Simulation summary

Within r²SCAN+rVV10, KCaSb (P4/nmm) is found to have a ⟨γ⟩_Wulff of 0.38 J m-2, a flatness of the Wulff polyhedron of 2.03, a degree of elongation of the equilibrium particle shape of 1, a sphericity of the Wulff shape of 0.83 and a formation energy of a 5 nm nanoparticle of -0.842 eV/atom.
Mo5Si (P42/mmc) (no spin) was studied in r²SCAN, where its formation energy equals -0.1 eV/atom.
MnAuTe4 (#14) was studied in r²SCAN, where its D_calc equals 7.66 g/cc, its decomposition energy ΔEd (compound minus competing phases) equals 66 meV/atom, its cohesive energy (E_coh) equals 2.80 eV/atom and its D(EF) equals 0.37 per eV per atom.
AgNbF6 (#132) was studied in GGA-PBEsol, where its formation energy equals -2.6 eV/atom.
Within HSE, Lu2Se3 (P-1) is found to have a computed lowest direct bandgap of 2.78 eV.
Sr5La2Pd17 (#164) was studied in r²SCAN, where its formation energy equals -0.7 eV/atom.
Within r²SCAN, La11ScZn12Si12 (R32) is found to have a formation energy of -0.7 eV/atom.
Within r²SCAN, tricalcium diphosphide (Ca3P2) (#167) is found to have a magnetization M of 0.0 μ_B/atom.